First-principles data

- Ga₃B₄As₄Sb₃ [#160]: MACE-MPA-0 (machine-learned potential) volume 19 Å³ per atom